First-principles data

According to r2SCAN on HSE06 geometries, Mg on B's site in h-BN in P63/mmc (at the measured lattice, charge +1, spin 1, about C3v symmetry, nucleus: B with 3 N at 1.43 to 1.45 Å, 1.43 Å from the atom with the most spin, mean of 6 alike) has a quadrupole coupling eQVzz/h of ¹¹B of 3.73 MHz and a net spin on the atom (in its Voronoi cell) of 0.003 electrons.